Calculated properties

[DFT-r2SCAN] Au2Cu [P-3m1], (0001) face, film thickness 20.1 Å: density of states within about 0.2 eV of the Fermi level = 0.271 states/eV per atom
[rev-vdW-DF2] nickel oxide [Fm-3m], (110) face, film thickness 5.7 Å (remark: doubtful): density of states within about 0.2 eV of the Fermi level = 0.984 states/eV per atom
[rVV10] Ti2CTe2 [I4/mmm], 2D slab, 3 layers thick: density of states within about 0.2 eV of the Fermi level = 0.945 states/eV per atom
[DFT-PBE] Hf2ZrC3 [P-3m1], (10-10) face, film thickness 8.6 Å: density of states within about 0.2 eV of the Fermi level = 0.655 states/eV per atom
[RPBE] CSi3 [P3m1], (11-20) face, film thickness 5.1 Å: density of states within about 0.2 eV of the Fermi level = 0.484 states/eV per atom
[DFT-r2SCAN] PdIr [R-3m], (10-11) face, film thickness 4.7 Å: density of states within about 0.2 eV of the Fermi level = 1.290 states/eV per atom
[DFT-PBE] delta′-LiAl3, (111) face, film thickness 9.3 Å (remark: doubtful): density of states within about 0.2 eV of the Fermi level = 0.382 states/eV per atom
[DFT-PBE] silver, film, in (111) orientation,, t ≈ 9 Å, outermost Ag atoms replaced with Cu: density of states within about 0.2 eV of the Fermi level = 0.303 states/eV per atom
[DFT-PBEsol] δ1-molybdenum mononitride, (11-20) face, film thickness 4.3 Å: density of states within about 0.2 eV of the Fermi level = 0.761 states/eV per atom
[DFT-PBEsol] RuWO5 [Amm2]: density of states within about 0.2 eV of the Fermi level = 0.245 states/eV per atom, shear modulus (Hill average) = 92.04 GPa, Young's modulus (Hill average) = 242.1 GPa, Poisson's ratio (Hill average) = 0.315, longitudinal speed of sound in a polycrystal = 7.103 km/s, transverse speed of sound in a polycrystal = 3.689 km/s
[DFT-PBEsol] MnCoAs [P4/nmm], (100) face, film thickness 9.0 Å (remark: doubtful): density of states within about 0.2 eV of the Fermi level = 0.599 states/eV per atom, spin polarisation near the Fermi level = -5.66 %
[DFT-r2SCAN] Mg2Bi [Amm2], (010) face, film thickness 5.3 Å: density of states within about 0.2 eV of the Fermi level = 0.391 states/eV per atom
[PW91] PtNiSi2 [Pmn2_1]: density of states within about 0.2 eV of the Fermi level = 0.272 states/eV per atom
[DFT-PBEsol] Zr3CN2 [Immm], (001) face, film thickness 19.5 Å: density of states within about 0.2 eV of the Fermi level = 0.304 states/eV per atom
[DFT (LDA)] NiCu3 [R-3m], (11-20) face, film thickness 4.9 Å: density of states within about 0.2 eV of the Fermi level = 0.734 states/eV per atom
[vdW-DF-C09] Ti2Ga [P6_3/mmc], (10-10) face, film thickness 15.5 Å: density of states within about 0.2 eV of the Fermi level = 1.386 states/eV per atom
[DFT-PBEsol] Cr2VTe4 [C2/m]: density of states within about 0.2 eV of the Fermi level = 0.525 states/eV per atom, spin polarisation near the Fermi level = 75.14 %, largest spin moment on one atom = 3.734 μB
[DFT-PBEsol] CoAgAl2 [P4/mmm]: density of states within about 0.2 eV of the Fermi level = 0.350 states/eV per atom, spin polarisation near the Fermi level = 4.08 %, largest spin moment on one atom = 0.503 μB
[DFT-r2SCAN] TiCo3, film, in (111) orientation,, t ≈ 8 Å, outermost Co atoms replaced with Rh: density of states within about 0.2 eV of the Fermi level = 0.782 states/eV per atom, spin polarisation near the Fermi level = -41.25 %, largest spin moment on one atom = 1.442 μB
[revPBE] TaIrSi2 [Pmn21], (100) surface, 10.3 Å film: density of states within about 0.2 eV of the Fermi level = 0.431 states/eV per atom
[PW91] HfNi2Si2 [I4/mmm]: density of states within about 0.2 eV of the Fermi level = 0.515 states/eV per atom
[DFT-r2SCAN] VReSi4 [C2/m]: density of states within about 0.2 eV of the Fermi level = 0.126 states/eV per atom
[DFT-PBEsol] CoNiSi [F-43m]: density of states within about 0.2 eV of the Fermi level = 1.591 states/eV per atom, mean Fermi velocity = 1.942 10⁵ m/s, spin polarisation near the Fermi level = -64.88 %, largest spin moment on one atom = 1.174 μB
[LDA (VWN)] L12 Pd3Fe [Pm-3m], (111) face, film thickness 8.8 Å: density of states within about 0.2 eV of the Fermi level = 0.916 states/eV per atom, spin polarisation near the Fermi level = -47.07 %, largest spin moment on one atom = 3.236 μB
[vdW-DF-C09] NiCu [C2/m], (100) face, film thickness 16.2 Å: density of states within about 0.2 eV of the Fermi level = 1.119 states/eV per atom, spin polarisation near the Fermi level = -46.03 %, largest spin moment on one atom = 0.350 μB
[DFT-r2SCAN] ordered TaAs0.5P0.5 [Imm2], (010) face, film thickness 5.1 Å: density of states within about 0.2 eV of the Fermi level = 0.746 states/eV per atom
[DFT-PBEsol] yttrium chromate(V) [I4_1/a], (001) face, film thickness 11.1 Å: density of states within about 0.2 eV of the Fermi level = 0.429 states/eV per atom, spin polarisation near the Fermi level = 99.86 %, largest spin moment on one atom = 0.883 μB
[DFT (LDA)] MnP-type chromium phosphide: density of states within about 0.2 eV of the Fermi level = 0.812 states/eV per atom
[DFT (LDA)] PdNb2S6 [C2/m], sheet, 1 layer: density of states within about 0.2 eV of the Fermi level = 0.169 states/eV per atom
[DFT-r2SCAN] NiPt, film, in (100) orientation,, approx. thickness: 9 Å, orientation: {111} (parent cubic basis), substitution: Ru for outermost Pt: density of states within about 0.2 eV of the Fermi level = 1.091 states/eV per atom, spin polarisation near the Fermi level = -52.29 %, largest spin moment on one atom = 1.701 μB
[DFT-PBE] TiW2 [C2/m], (100) face, film thickness 7.8 Å: density of states within about 0.2 eV of the Fermi level = 1.166 states/eV per atom
[DFT-PBEsol] CrB-type BaPb, (001) face, film thickness 7.2 Å: density of states within about 0.2 eV of the Fermi level = 0.968 states/eV per atom